Computed values

Within HSE06, a Zn vacancy with added H near the interface of amorphous Al<sub>2</sub>O<sub>3</sub> on amorphous InGaZn<sub>4</sub>O<sub>7</sub> (2.4 Å into the amorphous InGaZn4O7 from interface 1) (remark: one site in one model; includes a wider rearrangement of the stack; not checked against measurements) is found to have an E<sub>B</sub>, positive when bound, relative to interstitial H 6.9 Å deep in amorphous InGaZn<sub>4</sub>O<sub>7</sub>, E<sub>F</sub> = E<sub>VBM</sub> of amorphous InGaZn<sub>4</sub>O<sub>7</sub> of 1.19 eV, an E<sub>bind</sub> (> 0 if bound) relative to interstitial H 6.9 Å into amorphous InGaZn<sub>4</sub>O<sub>7</sub>, E<sub>F</sub> at mid-gap (a-InGaZn<sub>4</sub>O<sub>7</sub>) of 0.38 eV and a H dissociation energy to interstitial H 6.9 Å into a-InGaZn<sub>4</sub>O<sub>7</sub>, E<sub>F</sub> at the CBM of a-InGaZn<sub>4</sub>O<sub>7</sub> of 0.38 eV.